Compound, Symmetry, Functional, Computed VBM–CBM gap [eV]
CuAl3P2Se2, #115, HSE06, 1.90
Zr5C3N2, #166, r2SCAN, 0.00
Ca2Te3O8, #15, r2SCAN, 4.12
Ba16Zr3Ti12WO48, #160, HSE06, 0.12